First-principles data

According to RPBE-D3//r²SCAN+rVV10, SiF₄ adsorbed on the hydroxylated anatase TiO₂ (001) surface (4.7 terminal OH nm⁻²) (intact molecule, surface coverage 0.78 nm^-2) (remark: not checked against measurements; distant slab atoms move, so it may depend on the cell's size; the real surface's reconstruction is left out) has an adsorption energy (negative if bound) of -0.39 eV.
At the PBEsol on r²SCAN+rVV10 geometries level, the Al(111)/wz-Al₀.₆₇Sc₀.₃₃N(0001)/Al(111) heterostructure under short-circuit conditions (8 cation planes thick, ordered alloy with zigzag chains of the rarer cation, fcc Al strained to fit the film, abrupt single-domain model, with 1/3 N added for each outermost cation at its top interface, at the top electrode) (remark: the same calculation in r2SCAN+rVV10 missed its lab check; an electrode reconstructed; includes any change in the interface's bonding) shows an n-type Schottky barrier for P away from the electrode relative to P toward it of -0.02 eV.
According to B2GP-PLYP-D3(BJ)//ωB97X-D3(BJ), the SnCl₂(OH)⁺ + OH⁻ channel in the electron-impact ion-pair dissociation of gas-phase SnCl₂(OH)₂ (remark: not checked against measurements) has a thermodynamic energy threshold E_thr at 0 K of 10.36 eV.
At the r²SCAN level, the polar o-phase of ZrO₂ (Pca2_1) with Ge substituting 6.25% of the cations and 1.56% of the O sites left vacant without charge compensation (no applied stress, one quasirandom Zr₃₀Ge₂O₆₃ supercell, single-domain homogeneous reversal by way of the T phase (P4_2/nmc)) (remark: the same calculation in r2SCAN+rVV10 missed its lab check; real films switch at far lower fields) shows a homogeneous-switching coercive field from the path's steepest slope, forward of 7.5 MV/cm and an intrinsic coercive field for backward switching, from the steepest slope of the energy path of 8.8 MV/cm.
At the r²SCAN-D4//ωB97X-D3(BJ) level, gaseous Co(EtCp)H (name: (ethylcyclopentadienyl)hydridocobalt) (remark: the doublet is spin-contaminated, so the true gap may differ much) shows an E_elec(S = 1/2) − E_elec(S = 3/2) of 0.33 eV.
According to PBEsol, wurtzite AlN with Mg on 4.17% of the cation sites and Ge on 4.17% of the cation sites (stress-free, one quasi-random Al44Mg2Ge2N48 cell) has a κ_⊥ (static, perpendicular to c, fixed strain) of 8.35 and a static dielectric tensor component ε_33 at fixed strain of 9.88.
At the optB88-vdW//rev-vdW-DF2 level, C₆H₆-covered Ru(101̄1) (A = 1.59 nm²) (remark: not checked against measurements; a forced packing, past saturation) shows an average chemisorption or physisorption energy per adsorbate at 3.2 per nm², negative if bound of -1.41 eV.
According to r²SCAN, interstitial Re in amorphous Ti₃₇Al₂₇C₃₆ (atom relaxed after insertion at the largest voids, unweighted mean over sites) (remark: not checked against measurements; a learned potential made the glass) has a heat of solution relative to bulk Re of 0.04 eV.
According to r²SCAN, polar orthorhombic (Pca21) ZrO₂ (film orientation (011), biaxial strain +3%, domain state: single, tensor axes: 1 = long axis, 3 = P direction from the fluorite reference) (remark: not checked against measurements) has a piezoelectric tensor element e33 of -2.23 C/m2, a piezoelectric tensor element e31 of -4.69 C/m2, a piezoelectric tensor element e32 of -2.76 C/m2, a piezoelectric tensor element e15 of -0.79 C/m2 and a piezoelectric tensor element e24 of 0.58 C/m2.
According to r²SCAN, a Ga atom (bonded to 4 O; 3.68 Å from the defect) at interstitial H (charge +1; as a hydroxyl; nearest metals Zn at 2.3 Å, In at 2.5 Å, Zn at 2.6 Å, In at 2.6 Å and In at 2.8 Å) in amorphous oxide with a metal composition of In:Ga:Zn = 2:2:1 (remark: not checked against measurements; a learned potential made the glass; without the cell's charged background, about 0.2 eV higher per unit of positive charge; with the core hole its sign may differ) has an initial-state Ga 1s core-level binding energy shift relative to the Ga average in the defect-free film of -0.30 eV and a Ga 1s binding energy shift in the initial-state approximation, relative to the same atom without the defect of -0.01 eV.
At the TASK level, an O vacancy near the interface of amorphous Al2O3 on amorphous InGa3Zn2O8 (2.4 Å into the amorphous InGa3Zn2O8 from interface 1, at a site bonded to 2 Ga + 2 Zn) (remark: one site in one model; includes a wider rearrangement of the stack; not converged with the cell's size; a lower structure may be missing; the same calculation in HSE06 missed its lab check) shows a (+2/0) charge transition level above the a-InGa₃Zn₂O₈ VBM of 1.69 eV.
At the HSE06 on r²SCAN geometries level, an O atom (bonded to 1 Ga and 2 Zn at 1.81 to 1.92 Å) in amorphous Ga-Zn-O with Ga:Zn = 1:2 (no defects, quench #2) (remark: such values missed their lab check; a learned potential made the glass) shows a ¹⁷O quadrupolar coupling constant C_Q of 5.35 MHz.
According to r²SCAN+rVV10//rev-vdW-DF2, the surface reaction CH₃CHCHC* → CH₂CHCHC* + H* on the Al-terminated γ-TiAl(110) surface (remark: the same calculation in rev-vdW-DF2 missed its lab check; the slab's lower magnetic state isn't used) has an activation barrier relative to the adsorbed reactant of 1.26 eV.
According to HSE06, a Pt substitutional on Si in beta-Si₃N₄ (total magnetization (μB): 0 for q = 0, 1 for q = -1) (remark: such values missed their lab check) has an E(q = 0, R_eq of q = -1) − E(q = 0, R_eq of q = 0) of 0.79 eV, a Huang–Rhys factor in charge state 0, starting from the geometry of charge state -1 of 26, an effective phonon energy ħΩ in charge state 0, along the 0/-1 configuration coordinate of 24 meV, an E(q = -1, R_eq of q = 0) − E(q = -1, R_eq of q = -1) of 0.79 eV, a Huang–Rhys factor in charge state -1, starting from the geometry of charge state 0 of 24 and an effective phonon energy ħΩ in charge state -1, along the 0/-1 configuration coordinate of 26 meV.
At the r²SCAN on r²SCAN+rVV10 geometries level, a C atom (in C5H8O2; bonded to H and 2 C) of reacted acetylacetone (enol) (inserted into a surface Si-Si bond) on Si(100)-2×1 surface saturated with H–Si–Si–OH dimers, all oriented the same way within a row (adsorbed at a surface density of 0.85 × 10¹⁴ per cm²) (remark: other products may be lower) shows a ground-state partial charge on C from Bader analysis of 0.15 e, an atoms-in-molecules (AIM) charge on C with the core vacancy present and its charge counted of -1.24 e and a change in adsorbate Bader electron population from the ground state to the core-hole state (overestimates electron transfer) of 0.21.
At the RPBE + a Boltzmann size-effect model level, AuCu I ((001)-oriented single crystal, current in the (001) plane at 90° to [100], completely diffuse boundary scattering at the surfaces) (remark: not checked against measurements; its bulk resistivity comes from a calculation that missed its lab check; the lattice has imaginary phonons at 295 K in one or more functionals) shows a ρ_film (5 nm, 295 K) of 10.4 micro-ohm cm, a ρ_film (10 nm, 295 K) of 7.33 micro-ohm cm and a ρ_film (20 nm, 295 K) of 5.48 micro-ohm cm.